Computed values

r2SCAN+rVV10 gives the ligand transfer F* + SOCl2 → Cl* + SOFCl, which hands Cl to a top Mg atom (originally bonded to 5 F) on MgF2 (110) surface (1.58 nm² surface cell) a Cl-Mg separation at the saddle point (bond formed in the reaction) of 2.62 Å, a S-F separation at the saddle point (bond formed in the reaction) of 2.04 Å, a S-Cl separation at the saddle point (bond broken in the reaction) of 2.93 Å and a lower limit of the imaginary vibrational frequency at the transition state of 71 cm⁻¹.